Calculations on monoclinic Zr5Te8 (C2/m, #12) with r²SCAN+rVV10 yield an elastic constant (C44) of 30.5 GPa, an elastic constant (C55) of 38.2 GPa, an elastic constant (C66) of 39.0 GPa, an elastic constant (C15) of -0.6 GPa, an elastic constant (C25) of -7.0 GPa and an elastic constant (C35) of 4.4 GPa.
With r2SCAN meta-GGA, we obtain for triclinic SnZnF4 (P1, #1) an elastic constant (C44) of 6.2 GPa, an elastic constant (C55) of 21.5 GPa, an elastic constant (C66) of 26.2 GPa, an elastic constant (C14) of 3.3 GPa, an elastic constant (C15) of -0.7 GPa and an elastic constant (C16) of 2.0 GPa.
Calculations on orthorhombic PrLiGe2 (Pnma, #62) with r2SCAN meta-GGA yield an elastic constant (C11) of 72.6 GPa, an elastic constant (C12) of 40.6 GPa, an elastic constant (C13) of 32.6 GPa, an elastic constant (C22) of 151 GPa, an elastic constant (C23) of 37.0 GPa and an elastic constant (C33) of 129 GPa.
With r²SCAN+U, we obtain for triclinic FeTe6O13 (P-1, #2) an elastic constant (C24) of -6.1 GPa, an elastic constant (C25) of 9.9 GPa, an elastic constant (C26) of -12.2 GPa, an elastic constant (C34) of -10.3 GPa, an elastic constant (C35) of -11.4 GPa and an elastic constant (C36) of 4.8 GPa.
Calculations on tetragonal Ir4Rh (I4/m, #87) with r2SCAN meta-GGA yield an elastic constant (C16) of -39.3 GPa.
Calculations on YCoB4 (I4/mmm) with r2SCAN meta-GGA yield an elastic constant (C11) of 455 GPa, an elastic constant (C12) of 82.5 GPa, an elastic constant (C13) of 68.3 GPa, an elastic constant (C33) of 477 GPa, an elastic constant (C44) of 137 GPa and an elastic constant (C66) of 146 GPa.
With r²SCAN+rVV10, we obtain for orthorhombic Bi3Se4 (Cmmm, #65) an elastic constant (C11) of 49.5 GPa, an elastic constant (C12) of 19.6 GPa, an elastic constant (C13) of 61.1 GPa, an elastic constant (C22) of 118 GPa, an elastic constant (C23) of 21.1 GPa and an elastic constant (C33) of 68.8 GPa.
Calculations on orthorhombic In4Ba3Ge4 (Immm, #71) with r2SCAN meta-GGA (remark: elastically unstable) yield an elastic constant (C44) of -6.3 GPa, an elastic constant (C55) of 6.1 GPa and an elastic constant (C66) of 16.3 GPa.
With r²SCAN+rVV10, we obtain for monoclinic Ag4SbSe4 (C2/m, #12) an elastic constant (C44) of 4.4 GPa, an elastic constant (C55) of 18.1 GPa, an elastic constant (C66) of 25.5 GPa, an elastic constant (C15) of -14.6 GPa, an elastic constant (C25) of -10.6 GPa and an elastic constant (C35) of -10.5 GPa.
Calculations on triclinic Sn3TiCa4Si4O20 (P-1, #2) with r2SCAN meta-GGA yield an elastic constant (C44) of 83.5 GPa, an elastic constant (C55) of 66.6 GPa, an elastic constant (C66) of 78.2 GPa, an elastic constant (C14) of -5.9 GPa, an elastic constant (C15) of 36.1 GPa and an elastic constant (C16) of 23.0 GPa.
Calculations on BaBPO5 (P3221) with r2SCAN meta-GGA yield an elastic constant (C11) of 147 GPa, an elastic constant (C12) of 59.4 GPa, an elastic constant (C13) of 40.4 GPa, an elastic constant (C33) of 238 GPa, an elastic constant (C44) of 36.5 GPa and an elastic constant (C14) of -4.4 GPa.
Calculations on orthorhombic AgY6S4 (Cmcm, #63) with r2SCAN meta-GGA yield an elastic constant (C44) of 34.5 GPa, an elastic constant (C55) of 46.0 GPa and an elastic constant (C66) of 66.6 GPa.
Calculations on monoclinic Zn2Ag (C2/m, #12) with r2SCAN meta-GGA yield an elastic constant (C11) of 164 GPa, an elastic constant (C12) of 72.8 GPa, an elastic constant (C13) of 81.6 GPa, an elastic constant (C22) of 149 GPa, an elastic constant (C23) of 80.6 GPa and an elastic constant (C33) of 135 GPa.
Calculations on ScAg4 (I4/m) with r2SCAN meta-GGA yield an elastic constant (C11) of 139 GPa, an elastic constant (C12) of 77.8 GPa, an elastic constant (C13) of 91.1 GPa, an elastic constant (C33) of 131 GPa, an elastic constant (C44) of 63.5 GPa and an elastic constant (C66) of 46.5 GPa.
Calculations on monoclinic InSbSe (Cm, #8) with r²SCAN+rVV10 yield an elastic constant (C46) of -4.3 GPa.
Calculations on Mg2NiRh (P4/mmm) with r2SCAN meta-GGA yield an elastic constant (C11) of 204 GPa, an elastic constant (C12) of 50.8 GPa, an elastic constant (C13) of 88.1 GPa, an elastic constant (C33) of 167 GPa, an elastic constant (C44) of 82.6 GPa and an elastic constant (C66) of 45.7 GPa.
Calculations on monoclinic NbTi3O8 (P2/m, #10) with r²SCAN+U yield an elastic constant (C11) of 291 GPa, an elastic constant (C12) of 154 GPa, an elastic constant (C13) of 204 GPa, an elastic constant (C22) of 358 GPa, an elastic constant (C23) of 146 GPa and an elastic constant (C33) of 297 GPa.
Calculations on tetragonal IrMnYGe2 (I-4m2, #119) with r2SCAN meta-GGA yield an elastic constant (C11) of 213 GPa, an elastic constant (C12) of 83.8 GPa, an elastic constant (C13) of 90.6 GPa, an elastic constant (C33) of 226 GPa, an elastic constant (C44) of 73.7 GPa and an elastic constant (C66) of 71.9 GPa.
With r2SCAN meta-GGA, we obtain for orthorhombic Na2PdN4O8 (Pna2_1, #33) an elastic constant (C11) of 43.7 GPa, an elastic constant (C12) of 17.6 GPa, an elastic constant (C13) of 18.7 GPa, an elastic constant (C22) of 30.3 GPa, an elastic constant (C23) of 22.7 GPa and an elastic constant (C33) of 50.0 GPa.
With r2SCAN meta-GGA, we obtain for Cs3Pb2(CO3)3I (C2/m) an elastic constant (C46) of 0.3 GPa.
Calculations on monoclinic Ba4As2O (P2_1/m, #11) with r²SCAN+rVV10 yield an elastic constant (C46) of -5.3 GPa.
With r2SCAN meta-GGA, we obtain for orthorhombic Co5Fe (Cmmm, #65) an elastic constant (C44) of 130 GPa, an elastic constant (C55) of 160 GPa and an elastic constant (C66) of 129 GPa.
With r2SCAN meta-GGA, we obtain for Ba2Pd2Ga3 (C2/m) an elastic constant (C46) of 3.1 GPa.
With r²SCAN+rVV10, we obtain for monoclinic GaBa2Te4 (P2_1/m, #11) an elastic constant (C46) of -0.3 GPa.
Calculations on hexagonal Re2Sm (P6_3/mmc, #194) with r2SCAN meta-GGA yield an elastic constant (C11) of 268 GPa, an elastic constant (C12) of 184 GPa, an elastic constant (C13) of 163 GPa, an elastic constant (C33) of 270 GPa and an elastic constant (C44) of 17.9 GPa.
Calculations on orthorhombic Sn4PtIrSr2 (Amm2, #38) with r2SCAN meta-GGA yield an elastic constant (C11) of 106 GPa, an elastic constant (C12) of 79.1 GPa, an elastic constant (C13) of 34.0 GPa, an elastic constant (C22) of 134 GPa, an elastic constant (C23) of 39.6 GPa and an elastic constant (C33) of 76.5 GPa.
With r2SCAN meta-GGA, we obtain for monoclinic AlRb3O3 (C2/m, #12) an elastic constant (C44) of 14.9 GPa, an elastic constant (C55) of 27.8 GPa, an elastic constant (C66) of 10.6 GPa, an elastic constant (C15) of -2.6 GPa, an elastic constant (C25) of -0.9 GPa and an elastic constant (C35) of 5.4 GPa.
Calculations on VIr (Cmcm) with r2SCAN meta-GGA yield an elastic constant (C44) of 180 GPa, an elastic constant (C55) of 139 GPa and an elastic constant (C66) of 170 GPa.
Calculations on monoclinic RhTe (rhodium monotelluride) (P2_1/c, #14) with r2SCAN meta-GGA yield an elastic constant (C46) of 11.5 GPa.
With r²SCAN+rVV10, we obtain for monoclinic TaTe3 (P2_1/m, #11) an elastic constant (C44) of 22.6 GPa, an elastic constant (C55) of 9.4 GPa, an elastic constant (C66) of 14.5 GPa, an elastic constant (C15) of 6.4 GPa, an elastic constant (C25) of -0.2 GPa and an elastic constant (C35) of 0.8 GPa.
With r2SCAN meta-GGA, we obtain for TiPt2Cu (I4/mmm) an elastic constant (C11) of 303 GPa, an elastic constant (C12) of 192 GPa, an elastic constant (C13) of 186 GPa, an elastic constant (C33) of 312 GPa, an elastic constant (C44) of 117 GPa and an elastic constant (C66) of 159 GPa.
Calculations on rhombohedral Ir3Cu3S8 (R-3m, #166) with r2SCAN meta-GGA yield an elastic constant (C11) of 187 GPa, an elastic constant (C12) of 91.3 GPa, an elastic constant (C13) of 81.6 GPa, an elastic constant (C33) of 155 GPa, an elastic constant (C44) of 29.0 GPa and an elastic constant (C14) of 5.2 GPa.